detailed balance with unit sticking on r2SCAN+rVV10//rev-vdW-DF2 predicts that SiH3F adsorbed on the Si-terminated (10-11) surface of hexagonal MoSi2 (remark: the same calculation in rev-vdW-DF2 missed its lab check on binding energies) has a log10 k_des (s⁻¹) at 200 °C of 12.4, a log10 k_des (s⁻¹) at 300 °C of 12.7 and a log10 k_des (s⁻¹) at 400 °C of 12.8. detailed balance with unit sticking on rev-vdW-DF2 gives Al(CH2CHCH2)(C2H5)2 on Al/Ni-terminated NiAl(110) (remark: this method missed its lab check on binding energies) a log10 k_des (s⁻¹) at 200 °C of 3.1, a log10 k_des (s⁻¹) at 300 °C of 5.7 and a log10 k_des (s⁻¹) at 400 °C of 7.6. detailed balance with unit sticking on r2SCAN+rVV10//rev-vdW-DF2 gives the C2H2/Ru(10-11) adsorption system (remark: the same calculation in rev-vdW-DF2 missed its lab check on binding energies) a log10 k_des (s⁻¹) at 200 °C of -22.4, a log10 k_des (s⁻¹) at 300 °C of -15.6 and a log10 k_des (s⁻¹) at 400 °C of -10.8. detailed balance with unit sticking on rev-vdW-DF2 predicts that atomic fluorine adsorbed on molybdenum (111) (remark: this method missed its lab check on binding energies) has a log10 k_des (s⁻¹) at 200 °C of -42.5, a log10 k_des (s⁻¹) at 300 °C of -32.6 and a log10 k_des (s⁻¹) at 400 °C of -25.7. detailed balance with unit sticking on r2SCAN+rVV10//rev-vdW-DF2 predicts that SiF2I2 on Ni/Si-terminated NiSi(111) (remark: the same calculation in rev-vdW-DF2 missed its lab check on binding energies) has a log10 k_des (s⁻¹) at 200 °C of 11.0, a log10 k_des (s⁻¹) at 300 °C of 12.0 and a log10 k_des (s⁻¹) at 400 °C of 12.6. detailed balance with unit sticking on r2SCAN+rVV10//rev-vdW-DF2 gives C2H4 on Al/Rh-terminated RhAl(110) (remark: the same calculation in rev-vdW-DF2 missed its lab check on binding energies) a log10 k_des (s⁻¹) at 200 °C of 3.3, a log10 k_des (s⁻¹) at 300 °C of 5.5 and a log10 k_des (s⁻¹) at 400 °C of 7.0. detailed balance with unit sticking on RPBE//rev-vdW-DF2 gives atomic Br adsorbed on Si-terminated C49-TiSi2(021) (axes a < c < b) (remark: the same calculation in rev-vdW-DF2 missed its lab check on binding energies) a log10 k_des (s⁻¹) at 200 °C of -14.3, a log10 k_des (s⁻¹) at 300 °C of -9.4 and a log10 k_des (s⁻¹) at 400 °C of -5.9. detailed balance with unit sticking on rev-vdW-DF2 gives AlCl adsorbed on Al/Co-terminated CoAl(110) (remark: this method missed its lab check on binding energies) a log10 k_des (s⁻¹) at 200 °C of -15.3, a log10 k_des (s⁻¹) at 300 °C of -9.9 and a log10 k_des (s⁻¹) at 400 °C of -6.1. detailed balance with unit sticking on rev-vdW-DF2 gives SiF2 surface species on a TaSi2(10-12) slab with silicon termination (remark: this method missed its lab check on binding energies) a log10 k_des (s⁻¹) at 200 °C of -1.1, a log10 k_des (s⁻¹) at 300 °C of 1.9 and a log10 k_des (s⁻¹) at 400 °C of 4.0. detailed balance with unit sticking on optB88-vdW//rev-vdW-DF2 gives an adsorbed Cl atom on γ-TiAl(110) with Al termination (remark: the same calculation in rev-vdW-DF2 missed its lab check on binding energies) a log10 k_des (s⁻¹) at 200 °C of -24.0, a log10 k_des (s⁻¹) at 300 °C of -17.4 and a log10 k_des (s⁻¹) at 400 °C of -12.7. detailed balance with unit sticking on r2SCAN+rVV10//rev-vdW-DF2 gives CH3CH2CH2CH3 surface species on a Mo3Si(110) slab with silicon termination (remark: the same calculation in rev-vdW-DF2 missed its lab check on binding energies) a log10 k_des (s⁻¹) at 200 °C of 11.5, a log10 k_des (s⁻¹) at 300 °C of 12.2 and a log10 k_des (s⁻¹) at 400 °C of 12.6. detailed balance with unit sticking on RPBE//rev-vdW-DF2 gives CH3NCH2 on the Al-terminated (001) surface of θ-phase CuAl2 (remark: the same calculation in rev-vdW-DF2 missed its lab check on binding energies) a log10 k_des (s⁻¹) at 200 °C of 2.1, a log10 k_des (s⁻¹) at 300 °C of 4.8 and a log10 k_des (s⁻¹) at 400 °C of 6.7. detailed balance with unit sticking on optB88-vdW//rev-vdW-DF2 predicts that SiF3I on Co/Si-terminated CoSi(100) (remark: the same calculation in rev-vdW-DF2 missed its lab check on binding energies) has a log10 k_des (s⁻¹) at 200 °C of 8.5, a log10 k_des (s⁻¹) at 300 °C of 9.7 and a log10 k_des (s⁻¹) at 400 °C of 10.6. detailed balance with unit sticking on rev-vdW-DF2 predicts that Si2H6 surface species on a NiSi2(111) slab with silicon termination (remark: this method missed its lab check on binding energies) has a log10 k_des (s⁻¹) at 200 °C of 11.8, a log10 k_des (s⁻¹) at 300 °C of 12.3 and a log10 k_des (s⁻¹) at 400 °C of 12.6. detailed balance with unit sticking on r2SCAN+rVV10//rev-vdW-DF2 gives the CH3C(O)NCH2/Cu(111) adsorption system (remark: the same calculation in rev-vdW-DF2 missed its lab check on binding energies) a log10 k_des (s⁻¹) at 200 °C of 0.1, a log10 k_des (s⁻¹) at 300 °C of 3.3 and a log10 k_des (s⁻¹) at 400 °C of 5.6. detailed balance with unit sticking on optB88-vdW//rev-vdW-DF2 predicts that the adsorption system SiH3OC(CH3)(CHC(CH3)(O)) on rhodium (211) (remark: the same calculation in rev-vdW-DF2 missed its lab check on binding energies; a lower, chelated state may have been missed) has a log10 k_des (s⁻¹) at 200 °C of -6.8, a log10 k_des (s⁻¹) at 300 °C of -2.4 and a log10 k_des (s⁻¹) at 400 °C of 0.7. detailed balance with unit sticking on optB88-vdW//rev-vdW-DF2 predicts that cyclo[CH2CH2CH2CH2CH2] adsorbed on Ir(111) (remark: the same calculation in rev-vdW-DF2 missed its lab check on binding energies) has a log10 k_des (s⁻¹) at 200 °C of 8.8, a log10 k_des (s⁻¹) at 300 °C of 10.1 and a log10 k_des (s⁻¹) at 400 °C of 10.9. detailed balance with unit sticking on RPBE//rev-vdW-DF2 gives the C6H6/W(110) adsorption system (remark: the same calculation in rev-vdW-DF2 missed its lab check on binding energies) a log10 k_des (s⁻¹) at 200 °C of 6.2, a log10 k_des (s⁻¹) at 300 °C of 8.0 and a log10 k_des (s⁻¹) at 400 °C of 9.3. detailed balance with unit sticking on RPBE//rev-vdW-DF2 predicts that CH3I on Co/Si-terminated CoSi2(110) (remark: the same calculation in rev-vdW-DF2 missed its lab check on binding energies) has a log10 k_des (s⁻¹) at 200 °C of 13.4, a log10 k_des (s⁻¹) at 300 °C of 13.6 and a log10 k_des (s⁻¹) at 400 °C of 13.7.